DFT results

When Ca6IrAg5 (space group Cmmm) is calculated with MACE-MPA-0 (machine-learned potential), the volume per atom is 25 Å³/atom.

We ran LAK on Ca1 Cr2 O6 (space group C2/m, No. 12) and found that its calculated band gap is 0.6 eV.

When a neutral Ca-site vacancy in double perovskite Ca2OsInO6 (40-atom supercell, referenced to the pure elements) is calculated with LDA (remark: not the ground state; doubtful: it includes the strain energy of another functional's geometry), the formation enthalpy is 6.5 eV.

When a neutral S-site vacancy (site 1 of 8) in Nb1 S8 Sn1 W2 (space group P3m1, No. 156) (supercell size: 36 atoms) is calculated with rVV10, the density of states within about 0.4 eV of the Fermi energy is 0.308 states/eV per atom.

We ran PBEsol on Au2 Pd6 V1 (space group C2/m, No. 12) and found that its volume per atom is 15 Å³/atom.

When substitutional Cd on the Ag site (site 3 of 3) in Ag2 Cu1 (space group C2/m, No. 12) (1 in every 24 substituted) is calculated with SevenNet-l3i5 (machine-learned potential), the substitutional energy is -0.2 eV.

We ran HSE06 on the (11-20) surface of KRhF6 (space group R-3m) (11.3 Å film) (remark: doubtful: this k-mesh is coarse for a metal) and found that its E_vac − E_VBM is 9.8 eV.

When N1 Nb1 Ta1 (space group P-3m1, No. 164) is calculated with mBEEF, the calculated band gap is 0.0 eV.

When F5 In1 Ti1 (010) (space group Imm2, No. 44) (8.9-Å-thick slab) is calculated with HSE06, the E_vac − E_VBM is 7.3 eV.

We ran r2SCAN on SrPd2ZnAl (space group I-4m2) and found that its density of states within about 0.2 eV of the Fermi energy is 0.409 states/eV per atom.

When BaAuZn2Ga (space group I4mm) is calculated with rev-vdW-DF2, the density of states within about 0.4 eV of the Fermi energy is 0.498 states/eV per atom.

When Ni2 Sb1 Sn1 (11-20) (space group P-6m2, No. 187) (9.8-Å-thick slab) is calculated with LDA, the work function is 4.9 eV.

When substitutional Mn on the Cu site in triclinic copper tungstate (space group P-1, No. 2) (1 in every 4 substituted) is calculated with r2SCAN (remark: not the ground state; doubtful: the moment doesn't fit the electron count, so bands are partly filled on this k-mesh), the net spin magnetic moment per cell is 6.645 Bohr magnetons and the maximum local spin moment is 3.700 Bohr magnetons.

When a (001) film of Au5Ag6Ga (about 12 Å thick ({110} on the underlying tetragonal axes), with Cd for the outermost Ag) is calculated with r2SCAN, the calculated band gap is 0.0 eV.

When substitutional Zn on the Cu site (6-fold site) in Cu7 La1 O12 (space group Im-3, No. 204) (1 in every 14 substituted) is calculated with optPBE-vdW, the density of states within about 0.4 eV of the Fermi energy is 0.428 states/eV per atom.

When Al3Ga3PAs2Sb3 (space group Cm) is calculated with mBEEF (remark: doubtful: it includes the strain energy of another functional's geometry), the E_form is -0.3 eV per atom.